| compound | space group | system | method | result |
|---|---|---|---|---|
| CdCu₂SiS₄ | Pmn2₁ | n-type carriers | r²SCAN with spin–orbit coupling | highest power factor normalised by the relaxation time at 300 K 1.9 ×10¹⁰ W/(m K² s); highest power factor normalised by the relaxation time at 600 K 5.3 ×10¹⁰ W/(m K² s); highest power factor normalised by the relaxation time at 900 K 13 ×10¹⁰ W/(m K² s) |
| c-sodium thioantimonate | - | - | r2SCAN | max. EO coefficient rij 4.04 pm/V; maximum electro-optic figure of merit n³r 36.8 pm/V; maximum electro-optic figure of merit n³r/ε (ε along the field) 2.52 pm/V; refractive index n 2.089 |
| ZnBa₂O₃ | C2/c | n-type carriers | HSE06 with spin–orbit coupling | absolute Seebeck coefficient S(T = 300 K) at doping level N = 1e+18 cm⁻³ -365 μV/K; absolute Seebeck coefficient S(T = 300 K) at doping level N = 1e+19 cm⁻³ -178 μV/K; absolute Seebeck coefficient S(T = 300 K) at doping level N = 1e+20 cm⁻³ -56 μV/K; absolute Seebeck coefficient S(T = 300 K) at doping level N = 1e+21 cm⁻³ -35 μV/K |
| half-Heusler PtYbSb | - | - | r2SCAN | theoretical electronic band gap 0.00 eV |